Formula, Symmetry, Case, Theory, Remark, Result
Rh2AsSb, P21/c, -, rVV10, -, "near-Fermi-level density of states (DOS, window half-width ≈ 0.4 eV) 0.529 states/eV per atom"
RhPd₂Cu₅, "I4/mmm, no. 139", "neutral rhodium-on-palladium antisite (RhPd), relative to the pure elements, supercell of 32 atoms", optB88-vdW, doubtful: it includes the strain energy of another functional's geometry, E_f 0.5 eV
Sc₂ZrAl₅, "I4/mmm, no. 139", "(100) facet, slab thickness = 10.2 Å", r2SCAN+D3(BJ)-ATM+SOC, doubtful: it includes the strain energy of another functional's geometry, surface energy σ 1.6 J m⁻²
Sc₂CrO₆, "I4̄2m, no. 121", -, HSE06, -, photon energy at which the absorption coefficient reaches 10 μm⁻¹ 3.764 eV; reflectance (589 nm) 16.71 %; n(589 nm) 2.383; optical extinction coefficient at a wavelength of 589 nm 0.000; n(193 nm) 2.198; optical extinction coefficient at a wavelength of 193 nm 0.946
ScAu2Al, Fm-3m, -, HISS, -, "near-Fermi-level density of states (DOS, window half-width ≈ 0.4 eV) 0.322 states/eV per atom"
ordered Mg₀.₅Zn₀.₅O, "P4̄2₁m, no. 113", "neutral vacant magnesium site (VMg) (site 2 of 2), relative to the pure elements, supercell of 32 atoms", PBEsol, -, E_f 8.1 eV
MgZrTiO₅, "Cmc2₁, no. 36", "niobium-for-titanium substitution (NbTi), substitution level 1/6", r2SCAN, -, unit cell dimension a 3.831 Å; b-axis lattice constant 10.08 Å; lattice parameter c 10.36 Å; avg. dopant–NN distance (6 neighbors) 2.009 Å; relative change in mean atomic volume 1.076 %
Co₂Ni₃Pd₃, "P2/m, no. 10", -, MACE-MPA-0 (machine-learned potential), -, Hill-averaged shear modulus GH 79.06 GPa; Hill-averaged Young's modulus 207.0 GPa; maximum zone-centre phonon frequency ω_max of the modelled cell 254.3 cm^-1; alloy formation enthalpy from the R3̄m parent compounds CoNi₃ and CoPd₃ 33.40 meV atom⁻¹; Poisson's ratio from the Hill-averaged bulk and shear moduli 0.309; polycrystalline longitudinal sound velocity 5.358 km/s
NbN, P-62m, "neutral N vacancy, 36-atom cell", r2SCAN, -, "near-Fermi-level density of states (DOS, window half-width ≈ 0.4 eV) 0.231 states/eV per atom"
Co₅GaB₂, "Immm, no. 71", -, HSE06, doubtful: it relaxed to a cell whose proportions differ from the given one's by over 8%, average volume per atom 10 Å^3/atom
RbScTl2I6, R3, "neutral Sc-on-Tl antisite (site 2 of 2), 30-atom cell", r2SCAN, -, calculated largest eigenvalue gap in the neighborhood of the Fermi level 1.939 eV; calculated ε(lowest unoccupied) − ε(highest occupied) 0.000 eV
SrMg2Ag4, I4/mmm, "(100) surface, 10.7 Å film", BLYP, doubtful: it includes the strain energy of another functional's geometry, surface energy σ 0.6 J m⁻²